F on O's site next to interstitial H in α-Al2O3 [R-3c] (in its lowest form at each charge) was studied in r²SCAN (remark: not checked against measurements), where its transition level above valence band (0/-2) equals 6.96 eV, its pressure coefficient of the transition level's height above the valence band (0/-2) equals 29 meV/GPa and its pressure coefficient of the transition level's depth below the conduction band (0/-2) equals 21 meV/GPa. Within dielectric-dependent range-separated hybrid r2SCAN, Ta_Mo in freestanding 1L MoS2 (2H phase, biaxial strain ε = +4%) (remark: depends on the cell's size; a charge is only barely stable; such values missed their lab check) is found to have a transition level above valence band (+1/0) of 0.04 eV, a transition level below conduction band (+1/0) of 1.72 eV and a transition level relative to the vacuum level (+1/0) of -6.32 eV. Within DD-RSH-CAM, an interstitial Ni atom (Ni_i) in ordered Ga0.125Al0.875N [Cm, no. 8] (an ordered alloy) (remark: a lower state may be missing; less sure for a partly filled d or f shell; this method missed its lab check) is found to have a transition level above valence band (+2/+1) of 3.16 eV, a transition level below conduction band (+2/+1) of 2.82 eV, a transition level above valence band (+1/0) of 4.81 eV and a transition level below conduction band (+1/0) of 1.18 eV. P on O's site in monoclinic HfO2 [P21/c] (on the O site with 4 Hf neighbours at a mean 2.20 Å, net spin 0 μB at charge +5 and 1 μB at charge +4, in a metastable form at charge +5) was studied in HISS (remark: it has rearranged away from the named sites; one charge is never the lowest (negative U); an unsure charge correction; this method missed its lab check), where its transition level above valence band (+5/+4) equals 2.78 eV and its transition level below conduction band (+5/+4) equals 3.80 eV. Within rev-vdW-DF2, interstitial nickel within the layer of free-standing single-layer 1T-SnS2 (remark: the same atoms are lower as another defect; a charge between them is left out, and may be lower; such values missed their lab check) is found to have a transition level above valence band (+2/0) of 0.16 eV, a transition level below conduction band (+2/0) of 1.32 eV and a transition level relative to the vacuum level (+2/0) of -6.79 eV. In experiments on Si (Fd-3m), the defect level above the valence band is 0.26 eV (single crystal, for Ru, donor, interstitial, DLTS) and the defect level above the valence band is 0.26 eV (for Ru, donor, interstitial (uncertain)). Within HSE, an interstitial Ru atom (Ru_i) in Si (silicon) (remark: a lower state may be missing; less sure for a partly filled d or f shell; this method missed its lab check) is found to have a transition level above valence band (+1/0) of 0.13 eV and a transition level below conduction band (+1/0) of 1.01 eV. A native Ga interstitial (Ga_i) in monoclinic gallium oxide (net spin 0 μB at charge +3 and 1 μB at charge +2) was studied in HISS (remark: one charge is never the lowest (negative U); this method missed its lab check), where its transition level above valence band (+3/+2) equals 4.42 eV and its transition level below conduction band (+3/+2) equals 0.97 eV. Within HISS, an Au atom occupying an In lattice site (AuIn) in InP (indium phosphide) (net spin 2 μB at charge 0 and 1 μB at charge -1) (remark: the spin is unsure; this method missed its lab check) is found to have a transition level above valence band (0/-1) of 0.58 eV and a transition level below conduction band (0/-1) of 1.15 eV. Within DD-r2SCAN, Mn on Ga's site in wurtzite GaN [P63mc] (net spin 2 μB at charge +2 and 3 μB at charge +1) is found to have a transition level above valence band (+2/+1) of 0.59 eV and a transition level below conduction band (+2/+1) of 3.10 eV. Within HSE, Re_Mo–H_ad complex in free-standing monolayer 2H-MoTe2 (remark: the same atoms are lower as another defect; such values missed their lab check) is found to have a transition level above valence band (+2/+1) of 0.11 eV, a transition level below conduction band (+2/+1) of 1.46 eV, a transition level relative to the vacuum level (+2/+1) of -5.11 eV, a transition level above valence band (+1/0) of 0.70 eV, a transition level below conduction band (+1/0) of 0.87 eV and a transition level relative to the vacuum level (+1/0) of -4.51 eV. Within r2SCAN+rVV10 with HSE06 band edges, interstitial As in 1T-HfS2 [P-3m1] (remark: a lower state may be missing; a charge may not be stable) is found to have a transition level above valence band (+1/-1) of 1.56 eV and a transition level below conduction band (+1/-1) of 0.29 eV. A Hg atom occupying a Ga lattice site (HgGa) in InGaZnO4 (IGZO) [P2/m, no. 10] (with its cations ordered, in its lowest form at each charge) was studied in DD-r2SCAN (remark: not checked against measurements), where its transition level above valence band (0/-1) equals 1.68 eV, its pressure coefficient of the transition level's height above the valence band (0/-1) equals 8 meV/GPa and its pressure coefficient of the transition level's depth below the conduction band (0/-1) equals 15 meV/GPa. Within r²SCAN, C on Ge's site next to interstitial F in diamond-cubic Ge [Fd-3m] (in its lowest form at each charge) is found to have a transition level above valence band (+1/-1) of 0.05 eV, a pressure coefficient of the transition level's height above the valence band (+1/-1) of -31 meV/GPa and a pressure coefficient of the transition level's depth below the conduction band (+1/-1) of 78 meV/GPa. Within dielectric-dependent range-separated hybrid r2SCAN, the Ti adatom defect in free-standing monolayer MoSe2 (2H phase) (remark: such values missed their lab check) is found to have a transition level above valence band (+2/+1) of 0.44 eV, a transition level below conduction band (+2/+1) of 1.99 eV, a transition level relative to the vacuum level (+2/+1) of -5.54 eV, a transition level above valence band (+1/0) of 0.55 eV, a transition level below conduction band (+1/0) of 1.89 eV and a transition level relative to the vacuum level (+1/0) of -5.44 eV. Within G0W0 from r2SCAN + r2SCAN relaxation energies, an interstitial Cu atom (Cu_i) in monoclinic zirconia [P2_1/c, no. 14] (remark: a lower state may be missing; less sure for a partly filled d or f shell; the host's gap may be too narrow; not converged with the cell's size; not checked against measurements) is found to have a transition level above valence band (+3/+2) of 0.93 eV and a transition level above valence band (+2/+1) of 2.42 eV. Re_Zr in free-standing monolayer 1T-ZrS2 was studied in rev-vdW-DF2 (remark: such values missed their lab check), where its transition level above valence band (+2/+1) equals -0.17 eV, its transition level below conduction band (+2/+1) equals 1.31 eV, its transition level relative to the vacuum level (+2/+1) equals -6.77 eV, its transition level above valence band (+1/0) equals 0.09 eV, its transition level below conduction band (+1/0) equals 1.05 eV and its transition level relative to the vacuum level (+1/0) equals -6.50 eV. Within DD-RSH-CAM, Br on As's site in zinc-blende GaAs [F-43m] (remark: not converged with the cell's size; spin-orbit coupling matters here, and is left out; a charge may not be stable) is found to have a transition level above valence band (+2/+1) of 1.31 eV, a transition level below conduction band (+2/+1) of 0.26 eV, a transition level above valence band (+1/0) of 1.34 eV and a transition level below conduction band (+1/0) of 0.23 eV. Within HSE, a Ge vacancy neighboring a F atom occupying an O lattice site (VGe–FO) in alpha-quartz germanium dioxide [P3_121, no. 152] (in its lowest form at each charge) (remark: its two charges lie on unlike sites or axes; not checked against measurements) is found to have a transition level above valence band (0/-1) of 3.01 eV, a pressure coefficient of the transition level's height above the valence band (0/-1) of -15 meV/GPa and a pressure coefficient of the transition level's depth below the conduction band (0/-1) of 71 meV/GPa. A Bi-on-Al substitution in wurtzite aluminium nitride [P6$_3$mc] was studied in r2SCAN with HSE06 band edges (remark: spin-orbit coupling matters here, and is left out; the host's gap may be too narrow), where its transition level above valence band (+1/0) equals 2.65 eV and its transition level below conduction band (+1/0) equals 2.95 eV. Within G0W0 from r2SCAN + r2SCAN relaxation energies, an interstitial Au atom (Au_i) in 4H-silicon carbide (remark: a lower state may be missing; spin-orbit coupling matters here, and is left out; less sure for a partly filled d or f shell; a charge may not be stable; the host's gap may be too narrow; not converged with the cell's size; not checked against measurements) is found to have a transition level above valence band (0/-1) of 2.36 eV. A Mn atom occupying a Sn lattice site (MnSn) in rutile tin dioxide [P4_2/mnm, no. 136] was studied in DD-RSH-CAM (remark: less sure for a partly filled d or f shell; the host's gap may be too wide; this method missed its lab check), where its transition level above valence band (0/-1) equals 2.39 eV and its transition level below conduction band (0/-1) equals 1.75 eV. Within HSE, an interstitial N atom (N_i) in ordered Hf0.5Zr0.5O2 [P-1, no. 2] (an ordered alloy) (remark: a lower state may be missing; the host's gap may be too narrow; this method missed its lab check) is found to have a transition level above valence band (+3/+2) of 1.08 eV, a transition level below conduction band (+3/+2) of 4.37 eV, a transition level above valence band (+2/+1) of 2.03 eV, a transition level below conduction band (+2/+1) of 3.42 eV, a transition level above valence band (+1/-1) of 2.56 eV and a transition level below conduction band (+1/-1) of 2.88 eV. A Te atom occupying an O lattice site (TeO) in alpha-quartz silica (in its lowest form at each charge) was studied in DD-r2SCAN (remark: not checked against measurements), where its transition level above valence band (+1/0) equals 4.54 eV, its pressure coefficient of the transition level's height above the valence band (+1/0) equals 100 meV/GPa and its pressure coefficient of the transition level's depth below the conduction band (+1/0) equals 29 meV/GPa. A Ge atom occupying a Sb lattice site (GeSb) in AlSb (aluminum antimonide) was studied in DD-RSH-CAM + a hydrogenic model with r2SCAN's band mass (remark: spin-orbit coupling matters here, and is left out; this method missed its lab check), where its transition level above valence band (0/-1) equals 0.06 eV and its transition level below conduction band (0/-1) equals 1.74 eV.